Relaxed structures from a DFT study of an N vacancy near the interface of Si3N4 on the polar faces of GaN

They can include metastable forms and reference structures, such as a clean host or a free molecule. Learned potentials proposed many of the starting structures, and made any amorphous part.

A periodic cell (Ga75H21N145Si50, charge +2, net moment 1 μB), relaxed in HSE06:
291
Lattice="11.4786 0 0 -0.4415 11.4701 0 -0.2932 -0.2245 23.9293" pbc="T T T"
H 7.231 10.307 0.018
N 10.152 1.232 0.435
N 0.025 6.641 0.532
N 9.174 4.408 0.674
N 6.991 1.971 0.828
N 3.838 2.716 0.831
N 0.756 3.572 0.842
N 6.126 4.987 0.754
N 2.165 8.863 0.829
N 10.535 9.643 0.782
N 4.303 11.092 0.773
N 1.689 0.429 0.884
N 3.057 5.79 0.906
N 8.301 7.363 0.921
N 5.263 8.086 0.892
N 7.412 10.407 1.005
Ga 8.738 2.503 1.226
Ga 0.389 1.666 1.297
Ga 1.772 7.042 1.349
Ga 10.125 7.85 1.331
Ga 9.221 10.973 1.299
Ga 6.524 0.272 1.436
Ga 3.387 0.903 1.439
Ga 5.69 3.183 1.391
Ga 2.598 4.088 1.412
Ga 10.929 4.908 1.356
Ga 7.838 5.569 1.438
Ga 4.765 6.272 1.401
Ga 0.836 10.174 1.383
Ga 6.997 8.621 1.548
Ga 3.917 9.344 1.482
N 0.346 1.734 3.338
N 8.798 2.507 3.266
N 10.948 4.852 3.312
N 1.687 7.096 3.349
N 10.102 7.85 3.305
N 9.218 10.941 3.293
N 6.53 0.196 3.398
N 3.475 0.951 3.403
N 5.645 3.267 3.366
N 2.566 4.006 3.415
N 7.872 5.552 3.37
N 4.815 6.321 3.383
N 3.907 9.367 3.408
N 0.811 10.124 3.365
N 7.002 8.615 3.458
Ga 0.781 3.522 3.692
Ga 7.007 1.995 3.935
Ga 1.691 0.446 3.959
Ga 10.072 1.234 3.975
Ga 3.906 2.726 4.012
Ga 9.192 4.267 3.955
Ga 6.1 5.033 4.006
Ga 3.026 5.826 3.95
Ga -0.053 6.621 3.994
Ga 8.347 7.338 4.003
Ga 5.23 8.091 4.046
Ga 2.125 8.868 4.012
Ga 10.525 9.65 3.965
Ga 7.451 10.428 3.994
Ga 4.347 11.156 4.049
N 1.694 0.463 5.949
N 10.094 1.226 5.95
N 7.015 1.983 5.918
N 9.226 4.263 5.917
N 3.02 5.807 5.932
N -0.055 6.578 5.948
N 10.531 9.649 5.932
N 3.899 2.736 5.971
N 6.115 5.028 5.954
N 8.347 7.341 5.95
N 5.228 8.1 5.983
N 2.135 8.87 5.965
N 7.452 10.413 5.951
N 4.34 11.162 5.996
Ga 6.559 0.205 6.602
Ga 3.456 0.954 6.638
Ga 8.756 2.486 6.596
Ga 5.706 3.237 6.595
Ga 10.87 4.895 6.639
Ga 7.869 5.564 6.566
Ga 4.811 6.32 6.602
Ga 1.719 7.091 6.604
Ga 10.09 7.893 6.607
Ga 7.004 8.625 6.578
Ga 3.9 9.373 6.617
Ga 0.814 10.12 6.626
Ga 9.197 10.884 6.619
Ga 0.333 1.534 6.706
Ga 2.776 4.082 6.679
N 8.758 2.491 8.536
N 5.666 3.232 8.537
N 10.999 4.78 8.532
N 7.885 5.557 8.494
N 4.789 6.282 8.54
N 1.72 7.084 8.533
N 10.113 7.898 8.546
N 7 8.622 8.516
N 3.894 9.351 8.549
N 6.551 0.19 8.557
N 3.447 0.96 8.579
N 0.387 1.721 8.603
N 2.581 4.015 8.564
N 0.816 10.144 8.586
N 9.216 10.904 8.569
Ga 9.191 4.288 9.148
Ga 8.335 7.35 9.131
Ga 10.062 1.216 9.223
Ga 6.989 1.97 9.202
Ga 3.915 2.728 9.246
Ga 6.129 5.011 9.171
Ga 3.021 5.819 9.227
Ga -0.045 6.613 9.159
Ga 5.239 8.08 9.152
Ga 2.141 8.859 9.235
Ga 7.441 10.39 9.204
Ga 4.328 11.13 9.191
Ga 1.726 0.419 9.311
Ga 0.837 3.508 9.257
Ga 10.547 9.676 9.305
N 8.346 7.369 11.035
N 10.063 1.236 11.143
N 9.206 4.333 11.054
N 6.146 4.974 11.11
N -0.057 6.624 11.061
N 5.247 8.038 11.078
N 4.281 11.084 11.118
N 6.994 1.958 11.156
N 3.9 2.748 11.179
N 0.833 3.522 11.226
N 3.009 5.796 11.151
N 2.148 8.825 11.18
N 7.431 10.389 11.163
N 1.715 0.416 11.261
N 10.553 9.736 11.32
Ga 6.477 0.152 11.731
Ga 8.773 2.559 11.714
Ga 10.964 4.861 11.672
Ga 7.874 5.618 11.729
Ga 4.805 6.244 11.722
Ga 10.09 7.889 11.745
Ga 7 8.578 11.715
Ga 5.671 3.21 11.798
Ga 1.677 7.047 11.833
Ga 3.934 9.272 11.766
Ga 3.488 0.949 11.881
Ga 0.355 1.703 11.856
Ga 2.611 4.046 11.94
Ga 9.125 10.993 11.895
Ga 0.931 10.091 12.029
H 0.223 1.515 13.394
H 3.694 1.094 13.452
N 6.113 0.018 13.56
N 8.951 2.945 13.554
N 10.803 5.188 13.592
N 8.09 5.764 13.634
N 5.022 6.085 13.607
N 9.996 7.805 13.632
N 6.984 8.264 13.595
N 1.399 7.125 13.742
N 4.06 8.669 13.743
N 2.953 4.272 13.804
N 9.036 -0.011 13.938
N 5.583 3.121 13.878
H -0.013 4.526 14.025
N 1.567 9.807 13.957
H 6.551 3.38 14.099
Si 9.159 4.565 14.09
H 4.267 9.599 14.136
Si 8.401 7.406 14.159
Si 5.497 7.595 14.202
Si -0.218 6.828 14.274
Si 4.556 4.637 14.372
H 0.464 2.648 14.477
Si 2.384 8.33 14.489
H 9.332 10.968 14.497
Si 5.63 1.336 14.611
Si 6.969 11.174 14.629
Si 8.853 1.713 14.723
N 0.561 3.398 15.161
N 7.279 1.368 15.298
Si 2.182 3.906 15.281
Si 0.903 10.594 15.255
N 1.533 0.8 15.508
N 10.68 10.645 15.673
N 3.377 2.739 15.85
N 9.212 4.316 15.751
N 4.67 0.466 15.908
N 10.117 1.832 15.908
N 5.695 7.64 15.908
N 8.469 7.847 15.859
N 6.593 10.166 15.927
N -0.39 6.777 16.016
N 4.706 4.827 16.097
Si 10.624 3.456 16.181
N 2.809 8.037 16.171
Si -0.086 0.799 16.284
Si 3.03 1.177 16.283
H 9.044 5.097 16.369
N 1.953 5.252 16.406
Si 7.039 8.58 16.442
Si 9.806 7.575 16.9
Si 4.38 7.924 16.904
N 1.292 10.02 16.89
Si 5.278 10.86 16.922
Si 4.537 3.336 16.993
H 6.423 2.052 17.078
Si 3.446 5.39 17.21
Si 0.496 5.745 17.158
Si -0.36 10.189 17.294
N 4.248 9.573 17.523
N 11.075 4.21 17.62
Si 2.515 9.162 17.598
N 5.691 2.35 17.726
H 6.809 6.046 17.847
N 2.594 1.353 17.927
N 10.305 8.907 17.935
N -0.137 0.306 18.001
N 9.402 6.425 18.091
N 4.063 6.696 18.105
N 6.848 0.113 18.175
N 3.501 4 18.21
N 7.085 8.761 18.153
H 2.043 0.613 18.334
N 0.604 6.743 18.589
H 8.746 2.142 18.671
Si 7.931 5.988 18.799
Si 2.675 2.725 18.941
Si 7.372 10.354 18.876
N 9.654 2.205 19.119
Si 10.066 3.887 19.055
Si 5.909 1.268 19.153
N 8.359 4.424 19.343
N 2.113 8.845 19.331
Si 10.367 0.678 19.409
Si 10.569 6.51 19.375
N 8.981 10.668 19.495
Si 10.111 9.294 19.633
Si 6.502 8.119 19.715
Si 4.277 6.275 19.824
Si 1.607 7.264 19.93
N 4.983 -0.073 19.956
N 1.304 3.028 19.972
N 3.81 2.289 20.13
N 10.934 4.977 20.084
N 5.428 4.9 20.185
N 2.565 5.859 20.273
N 7.498 6.856 20.251
N 9.897 7.772 20.318
N 4.896 7.922 20.271
N 6.642 9.747 20.316
N 6.397 2.474 20.368
Si 7.108 4.041 20.429
N 2.14 0.315 20.506
Si 1.133 4.659 20.607
N -0.024 9.885 20.587
Si 1.719 10.059 20.571
Si 3.774 0.725 20.796
Si 4.896 3.358 20.753
Si 4.785 9.732 20.796
Si 1.133 1.598 21.047
N 10.991 0.934 21.133
H -0.383 10.695 21.102
N 0.698 7.364 21.547
Si 8.689 7.375 21.463
H 0.152 8.225 21.493
N 3.142 9.882 21.668
Si 7.264 10.085 21.909
N 8.368 0.278 22.141
N 7.359 4.3 22.171
N 0.778 4.83 22.326
N 8.202 8.738 22.332
H 7.556 0.834 22.422
N 4.515 3.631 22.415
N 9.543 6.026 22.361
N 5.535 10.141 22.403
N 4.072 0.932 22.476
Si 9.803 1.256 22.471
N 1.667 2.293 22.546
N 10.119 3.032 22.526
H 5.482 6.125 22.563
Si -0.171 6.236 22.617
Si 8.964 4.399 22.818
Si 5.782 4.725 22.921
Si 4.055 10.821 22.943
Si 3.427 2.401 23.028
Si 0.374 3.352 23.029
H 1.928 8.642 23.738
H 10.171 9.4 23.692
H 7.957 7.306 23.84
H 5.012 7.919 23.803

A periodic cell (Ga75H21N145Si50, charge +1), relaxed in HSE06:
291
Lattice="11.4786 0 0 -0.4415 11.4701 0 -0.2932 -0.2245 23.9293" pbc="T T T"
H 7.242 10.303 0.022
N 10.158 1.234 0.447
N 0.028 6.632 0.54
N 9.182 4.406 0.684
N 6.99 1.968 0.824
N 3.835 2.716 0.839
N 0.759 3.569 0.838
N 6.13 4.983 0.761
N 2.164 8.861 0.835
N 10.536 9.638 0.789
N 4.302 11.089 0.775
N 1.681 0.437 0.887
N 3.053 5.777 0.911
N 8.303 7.359 0.927
N 5.263 8.079 0.898
N 7.415 10.404 1.01
Ga 8.738 2.501 1.241
Ga 0.394 1.685 1.344
Ga 10.131 7.842 1.343
Ga 9.227 10.973 1.312
Ga 6.527 0.27 1.444
Ga 3.381 0.902 1.448
Ga 5.688 3.178 1.402
Ga 10.946 4.886 1.395
Ga 7.843 5.564 1.449
Ga 4.759 6.263 1.413
Ga 1.776 7.036 1.362
Ga 0.836 10.18 1.393
Ga 2.579 4.079 1.455
Ga 3.917 9.34 1.489
Ga 6.998 8.617 1.557
N 8.796 2.505 3.269
N 10.961 4.838 3.336
N 10.106 7.845 3.311
N 9.221 10.94 3.299
N 6.532 0.194 3.401
N 3.477 0.949 3.406
N 0.351 1.752 3.359
N 5.645 3.264 3.37
N 2.556 4.001 3.43
N 7.876 5.548 3.376
N 4.816 6.317 3.389
N 1.689 7.095 3.353
N 3.909 9.365 3.411
N 0.812 10.126 3.37
N 7.004 8.612 3.463
Ga 7.007 1.994 3.946
Ga 0.785 3.522 3.924
Ga 1.687 0.451 3.973
Ga 10.079 1.235 3.988
Ga 3.901 2.728 4.024
Ga 9.201 4.264 3.972
Ga 6.103 5.03 4.017
Ga 3.025 5.818 3.967
Ga -0.051 6.611 4.01
Ga 8.35 7.334 4.011
Ga 2.124 8.867 4.019
Ga 10.528 9.646 3.974
Ga 7.455 10.426 4.003
Ga 5.23 8.086 4.055
Ga 4.346 11.155 4.054
N 7.004 1.986 5.924
N 9.242 4.26 5.926
N 3.014 5.797 5.941
N 10.532 9.638 5.935
N 1.685 0.478 5.955
N 10.1 1.23 5.955
N 3.881 2.744 5.977
N 6.124 5.027 5.96
N -0.053 6.556 5.957
N 8.348 7.337 5.953
N 5.226 8.092 5.989
N 2.131 8.878 5.969
N 7.458 10.414 5.957
N 4.341 11.16 5.998
Ga 6.561 0.205 6.6
Ga 3.45 0.959 6.629
Ga 0.367 1.698 6.643
Ga 8.756 2.488 6.588
Ga 5.679 3.243 6.594
Ga 2.615 4.04 6.622
Ga 11.006 4.762 6.576
Ga 7.896 5.55 6.564
Ga 4.797 6.299 6.6
Ga 1.715 7.09 6.596
Ga 10.104 7.865 6.603
Ga 7.007 8.621 6.577
Ga 3.898 9.37 6.615
Ga 0.806 10.146 6.622
Ga 9.216 10.897 6.615
N 8.758 2.491 8.533
N 5.665 3.232 8.538
N 11.008 4.772 8.518
N 7.887 5.557 8.496
N 4.791 6.281 8.542
N 1.721 7.085 8.531
N 10.114 7.895 8.546
N 7 8.621 8.518
N 3.895 9.352 8.55
N 6.55 0.19 8.558
N 3.448 0.961 8.575
N 0.39 1.732 8.586
N 2.571 4.013 8.552
N 0.817 10.146 8.585
N 9.218 10.904 8.569
Ga 9.209 4.292 9.124
Ga -0.048 6.595 9.136
Ga 8.337 7.348 9.123
Ga 5.238 8.077 9.144
Ga 10.078 1.221 9.199
Ga 6.991 1.973 9.192
Ga 3.904 2.739 9.223
Ga 6.133 5.011 9.161
Ga 3.018 5.806 9.206
Ga 2.137 8.857 9.225
Ga 7.444 10.392 9.194
Ga 4.325 11.133 9.183
Ga 1.715 0.432 9.286
Ga 0.835 3.51 9.258
Ga 10.548 9.672 9.29
N 9.208 4.334 11.043
N 8.347 7.37 11.033
N 10.066 1.237 11.131
N 6.146 4.976 11.106
N 3.009 5.795 11.143
N -0.057 6.623 11.051
N 5.248 8.038 11.076
N 4.282 11.085 11.113
N 6.995 1.958 11.153
N 3.898 2.752 11.168
N 0.833 3.522 11.235
N 2.147 8.826 11.176
N 7.431 10.389 11.159
N 1.716 0.419 11.252
N 10.555 9.735 11.315
Ga 6.478 0.153 11.723
Ga 8.777 2.56 11.699
Ga 10.964 4.861 11.661
Ga 7.877 5.616 11.716
Ga 4.803 6.243 11.711
Ga 10.093 7.887 11.734
Ga 7.001 8.579 11.707
Ga 0.355 1.703 11.849
Ga 5.669 3.21 11.782
Ga 1.676 7.046 11.819
Ga 3.934 9.273 11.754
Ga 3.488 0.953 11.864
Ga 2.611 4.047 11.931
Ga 9.128 10.995 11.872
Ga 0.931 10.096 12.013
H 3.711 1.1 13.441
H 0.221 1.509 13.39
N 8.952 2.945 13.546
N 6.113 0.015 13.555
N 10.802 5.189 13.587
N 8.09 5.764 13.627
N 5.02 6.086 13.602
N 9.996 7.805 13.627
N 6.984 8.265 13.592
N 1.399 7.125 13.737
N 4.059 8.668 13.739
N 2.953 4.271 13.801
N 9.033 -0.008 13.934
N 5.581 3.121 13.873
H -0.012 4.526 14.013
N 1.567 9.808 13.956
H 6.55 3.378 14.09
Si 9.16 4.564 14.08
H 4.266 9.6 14.128
Si 8.401 7.405 14.151
Si 5.497 7.596 14.195
Si -0.218 6.828 14.266
Si 4.556 4.637 14.365
H 0.463 2.648 14.47
Si 2.383 8.331 14.482
H 9.33 10.97 14.487
Si 5.625 1.336 14.599
Si 6.968 11.176 14.624
Si 8.851 1.712 14.714
N 0.561 3.396 15.158
N 7.275 1.37 15.292
Si 2.182 3.906 15.276
Si 0.903 10.593 15.253
N 1.532 0.799 15.509
N 9.212 4.316 15.744
N 10.68 10.644 15.674
N 3.374 2.739 15.848
N 4.669 0.466 15.905
N 10.114 1.832 15.905
N 5.695 7.642 15.904
N 8.469 7.847 15.855
N 6.594 10.169 15.926
N -0.389 6.778 16.013
N 4.705 4.827 16.093
Si 10.623 3.456 16.174
N 2.808 8.037 16.168
Si -0.088 0.799 16.282
Si 3.03 1.176 16.281
H 9.045 5.1 16.359
N 1.952 5.25 16.405
Si 7.04 8.581 16.437
Si 9.806 7.575 16.897
Si 4.38 7.924 16.9
N 1.291 10.02 16.891
Si 5.278 10.861 16.919
Si 4.537 3.336 16.988
H 6.42 2.049 17.073
Si 3.446 5.39 17.207
Si 0.495 5.745 17.155
Si -0.36 10.191 17.294
N 4.248 9.574 17.52
N 11.072 4.209 17.615
Si 2.515 9.159 17.596
N 5.691 2.35 17.723
H 6.811 6.046 17.845
N 2.595 1.353 17.926
N 10.304 8.908 17.933
N -0.138 0.307 18.001
N 9.403 6.425 18.09
N 4.064 6.696 18.102
N 6.847 0.114 18.174
N 3.502 4 18.207
N 7.085 8.763 18.151
H 2.046 0.613 18.335
N 0.605 6.743 18.587
H 8.744 2.14 18.678
Si 7.932 5.988 18.798
Si 2.679 2.724 18.941
Si 7.371 10.356 18.876
N 9.656 2.205 19.119
Si 10.066 3.887 19.052
Si 5.906 1.272 19.153
N 8.36 4.424 19.343
N 2.114 8.843 19.331
Si 10.369 0.679 19.414
Si 10.57 6.509 19.374
N 8.981 10.668 19.495
Si 10.111 9.293 19.633
Si 6.504 8.12 19.715
Si 4.278 6.274 19.822
Si 1.606 7.263 19.933
N 4.983 -0.073 19.957
N 1.308 3.028 19.971
N 3.82 2.286 20.124
N 10.935 4.975 20.079
N 5.429 4.9 20.183
N 7.5 6.856 20.249
N 2.566 5.859 20.271
N 9.898 7.771 20.317
N 4.898 7.922 20.269
N 6.644 9.748 20.316
N 6.401 2.476 20.367
Si 7.112 4.043 20.435
N 2.143 0.316 20.505
Si 1.132 4.657 20.61
N -0.023 9.886 20.583
Si 1.722 10.059 20.571
Si 3.776 0.725 20.8
Si 4.899 3.359 20.757
Si 4.787 9.734 20.798
N 10.994 0.933 21.137
Si 1.135 1.598 21.051
H -0.381 10.696 21.1
N 0.697 7.361 21.548
Si 8.692 7.371 21.465
H 0.152 8.22 21.496
N 3.144 9.884 21.667
Si 7.266 10.085 21.912
N 8.374 0.274 22.151
N 7.363 4.299 22.176
N 0.777 4.827 22.324
N 8.203 8.737 22.327
N 4.518 3.628 22.417
N 9.546 6.024 22.362
N 5.535 10.142 22.402
H 7.566 0.824 22.459
N 4.072 0.933 22.479
Si 9.809 1.254 22.492
N 1.673 2.295 22.543
N 10.122 3.029 22.528
H 5.485 6.118 22.566
Si -0.168 6.232 22.632
Si 8.969 4.395 22.832
Si 5.785 4.72 22.933
Si 4.056 10.822 22.95
Si 3.426 2.402 23.041
Si 0.378 3.35 23.036
H 1.925 8.639 23.745
H 10.173 9.397 23.7
H 7.96 7.296 23.847
H 5.012 7.909 23.81

A periodic cell (Ga75H21N145Si50, net moment 1 μB), relaxed in HSE06:
291
Lattice="11.4786 0 0 -0.4415 11.4701 0 -0.2932 -0.2245 23.9293" pbc="T T T"
H 7.264 10.313 0.03
N 10.155 1.247 0.454
N 0.023 6.657 0.517
N 9.159 4.412 0.664
N 6.981 1.974 0.821
N 3.822 2.725 0.846
N 0.744 3.584 0.83
N 6.116 4.989 0.761
N 2.157 8.87 0.844
N 10.531 9.657 0.796
N 4.296 11.093 0.779
N 1.669 0.455 0.891
N 3.039 5.772 0.906
N 8.295 7.371 0.924
N 5.254 8.079 0.911
N 7.417 10.413 1.021
Ga 8.729 2.509 1.251
Ga 10.123 7.86 1.344
Ga 9.228 10.993 1.337
Ga 0.392 1.712 1.383
Ga 5.678 3.182 1.413
Ga 10.924 4.909 1.368
Ga 7.832 5.574 1.447
Ga 4.737 6.262 1.431
Ga 1.77 7.04 1.368
Ga 0.832 10.197 1.407
Ga 6.523 0.277 1.454
Ga 3.371 0.91 1.462
Ga 2.552 4.082 1.489
Ga 3.909 9.344 1.501
Ga 6.99 8.624 1.568
N 8.793 2.513 3.27
N 10.905 4.902 3.268
N 10.092 7.879 3.307
N 9.223 10.967 3.317
N 6.532 0.2 3.407
N 3.478 0.951 3.411
N 0.361 1.794 3.377
N 5.638 3.266 3.374
N 2.52 3.996 3.449
N 7.849 5.566 3.369
N 4.792 6.315 3.404
N 1.685 7.1 3.355
N 3.906 9.369 3.419
N 0.813 10.14 3.378
N 6.993 8.624 3.472
Ga 1.683 0.473 3.993
Ga 10.103 1.267 4.017
Ga 7.008 2.002 3.957
Ga 3.884 2.736 4.038
Ga 0.707 3.606 4.043
Ga 9.188 4.286 3.958
Ga 6.089 5.033 4.024
Ga 2.999 5.797 4.001
Ga -0.068 6.631 3.997
Ga 8.344 7.344 4.012
Ga 2.119 8.869 4.029
Ga 10.528 9.666 3.985
Ga 7.459 10.439 4.015
Ga 5.221 8.082 4.065
Ga 4.346 11.159 4.064
N 7.031 1.979 5.931
N 9.208 4.273 5.912
N -0.065 6.59 5.943
N 10.538 9.648 5.944
N 1.719 0.435 5.964
N 10.173 1.264 5.984
N 3.927 2.715 5.984
N 6.118 5.024 5.965
N 2.986 5.726 5.972
N 8.345 7.343 5.953
N 5.225 8.071 5.999
N 2.141 8.853 5.977
N 7.481 10.419 5.967
N 4.365 11.14 6.007
Ga 11.035 4.737 6.447
Ga 6.578 0.203 6.604
Ga 3.471 0.942 6.632
Ga 8.79 2.492 6.584
Ga 5.695 3.234 6.596
Ga 7.89 5.554 6.561
Ga 4.768 6.266 6.605
Ga 1.714 7.059 6.593
Ga 10.103 7.874 6.599
Ga 7.009 8.622 6.576
Ga 3.903 9.355 6.619
Ga 0.82 10.134 6.625
Ga 9.249 10.931 6.618
Ga 0.501 1.771 6.68
Ga 2.546 3.909 6.656
N 8.775 2.483 8.536
N 5.683 3.223 8.547
N 11.032 4.751 8.454
N 7.897 5.553 8.497
N 4.801 6.274 8.55
N 1.731 7.072 8.534
N 10.122 7.887 8.547
N 7.007 8.617 8.52
N 6.563 0.184 8.566
N 3.464 0.95 8.588
N 0.407 1.702 8.647
N 2.603 4.004 8.605
N 3.904 9.343 8.558
N 0.831 10.134 8.596
N 9.229 10.897 8.576
Ga 9.24 4.289 9.094
Ga -0.042 6.567 9.108
Ga 8.346 7.343 9.117
Ga 5.247 8.068 9.14
Ga 10.097 1.213 9.203
Ga 7.011 1.969 9.19
Ga 3.922 2.728 9.236
Ga 6.145 5.004 9.158
Ga 3.029 5.792 9.208
Ga 2.144 8.842 9.223
Ga 7.457 10.385 9.189
Ga 4.337 11.124 9.184
Ga 1.73 0.419 9.305
Ga 0.85 3.498 9.25
Ga 10.56 9.663 9.285
N 9.222 4.329 11.028
N -0.05 6.613 11.037
N 8.354 7.366 11.031
N 10.073 1.229 11.142
N 6.157 4.971 11.108
N 5.257 8.031 11.077
N 4.294 11.076 11.12
N 7.007 1.951 11.158
N 3.913 2.741 11.188
N 0.84 3.519 11.244
N 3.019 5.794 11.153
N 2.154 8.819 11.18
N 7.441 10.381 11.16
N 1.735 0.412 11.281
N 10.565 9.728 11.317
Ga 6.491 0.146 11.72
Ga 8.789 2.558 11.691
Ga 10.973 4.855 11.654
Ga 7.891 5.609 11.703
Ga 4.813 6.237 11.71
Ga 10.102 7.879 11.722
Ga 7.008 8.573 11.704
Ga 3.941 9.264 11.748
Ga 0.364 1.7 11.85
Ga 5.684 3.207 11.783
Ga 1.68 7.038 11.812
Ga 3.509 0.947 11.875
Ga 2.617 4.043 11.925
Ga 9.138 10.987 11.867
Ga 0.939 10.088 12.014
H 0.219 1.514 13.394
H 3.778 1.108 13.461
N 8.954 2.944 13.543
N 6.115 -0.001 13.553
N 10.803 5.189 13.585
N 8.094 5.762 13.62
N 5.026 6.081 13.605
N 9.998 7.803 13.622
N 6.985 8.263 13.593
N 1.399 7.122 13.735
N 4.061 8.661 13.741
N 2.954 4.269 13.803
N 9.031 -0.009 13.94
N 5.583 3.121 13.877
H -0.009 4.526 14.008
N 1.57 9.803 13.962
H 6.551 3.374 14.103
Si 9.162 4.563 14.075
Si 8.403 7.402 14.144
H 4.269 9.594 14.125
Si 5.499 7.591 14.194
Si -0.218 6.826 14.261
Si 4.556 4.633 14.363
H 0.459 2.649 14.464
Si 2.385 8.326 14.48
H 9.328 10.97 14.491
Si 5.606 1.325 14.58
Si 6.967 11.176 14.626
Si 8.845 1.711 14.709
N 0.56 3.392 15.158
N 7.265 1.37 15.284
Si 2.18 3.904 15.273
Si 0.902 10.589 15.255
N 1.53 0.795 15.509
N 9.21 4.316 15.74
N 10.679 10.642 15.676
N 3.37 2.735 15.849
N 4.663 0.459 15.904
N 10.108 1.831 15.904
N 5.695 7.64 15.905
N 8.469 7.848 15.852
N 6.593 10.169 15.929
N -0.391 6.778 16.01
N 4.702 4.824 16.093
Si 10.619 3.454 16.17
N 2.807 8.034 16.169
Si -0.092 0.799 16.279
Si 3.027 1.172 16.281
H 9.047 5.103 16.353
N 1.948 5.248 16.404
Si 7.039 8.581 16.436
Si 9.805 7.575 16.893
Si 4.378 7.922 16.899
N 1.29 10.019 16.895
Si 5.274 10.86 16.918
Si 4.531 3.334 16.986
H 6.408 2.041 17.066
Si 3.443 5.388 17.206
Si 0.49 5.745 17.152
Si -0.362 10.192 17.297
N 4.247 9.571 17.521
N 11.067 4.209 17.611
Si 2.513 9.157 17.596
N 5.684 2.346 17.719
H 6.809 6.048 17.839
N 2.59 1.351 17.926
N 10.3 8.909 17.932
N -0.143 0.309 18.001
N 9.399 6.427 18.087
N 4.062 6.694 18.1
N 6.84 0.115 18.175
N 3.496 3.997 18.205
N 7.082 8.764 18.151
H 2.039 0.612 18.335
N 0.6 6.745 18.582
H 8.736 2.14 18.682
Si 7.928 5.99 18.794
Si 2.673 2.723 18.94
Si 7.364 10.357 18.876
Si 10.059 3.888 19.047
N 9.651 2.206 19.116
Si 5.896 1.273 19.153
N 8.352 4.424 19.337
N 2.11 8.843 19.33
Si 10.365 0.682 19.417
Si 10.566 6.512 19.372
N 8.975 10.671 19.494
Si 10.104 9.295 19.631
Si 6.498 8.122 19.715
Si 4.272 6.274 19.821
Si 1.601 7.263 19.929
N 4.976 -0.071 19.957
N 1.302 3.027 19.968
N 3.816 2.285 20.12
N 10.93 4.976 20.071
N 5.419 4.899 20.176
N 7.493 6.856 20.244
N 2.56 5.858 20.265
N 9.889 7.773 20.312
N 4.892 7.923 20.268
N 6.637 9.75 20.315
N 6.394 2.478 20.363
Si 7.101 4.047 20.432
N 2.136 0.318 20.506
Si 1.124 4.656 20.608
N -0.028 9.888 20.578
Si 1.717 10.061 20.57
Si 3.77 0.727 20.805
Si 4.892 3.359 20.759
Si 4.78 9.738 20.801
N 10.988 0.933 21.138
Si 1.128 1.6 21.053
H -0.386 10.7 21.094
N 0.691 7.362 21.534
Si 8.685 7.369 21.464
H 0.148 8.223 21.485
N 3.138 9.888 21.667
Si 7.258 10.087 21.915
N 8.37 0.273 22.159
N 7.349 4.306 22.167
N 0.768 4.831 22.316
N 9.538 6.022 22.349
N 8.193 8.736 22.32
N 4.507 3.63 22.415
N 5.527 10.146 22.401
H 7.567 0.816 22.492
N 4.064 0.938 22.481
Si 9.805 1.258 22.507
N 1.667 2.301 22.539
N 10.114 3.032 22.519
H 5.472 6.118 22.561
Si -0.174 6.239 22.629
Si 8.955 4.395 22.824
Si 5.773 4.722 22.938
Si 0.371 3.355 23.037
Si 4.05 10.828 22.958
Si 3.416 2.407 23.051
H 10.173 9.425 23.707
H 7.949 7.314 23.845
H 5.002 7.903 23.822
H 1.917 8.651 23.753
